When Eu3VO5(OH)3 [P21/m] is calculated with DFT-r2SCAN, the magnetic moment on the vanadium atom is 0.04 μB.